Crystal & Method & Remark & Energy of the substitutional Mn above the most stable state of Mn there [eV] & Energy of the pair of substitutional Mn and a vacancy on Cu sites above the most stable state of Mn there [eV] \\
\hline
Mn diffusion in bulk fcc Cu & RPBE & the same calculation in r2SCAN missed its lab check & 0.00 & 1.00 \\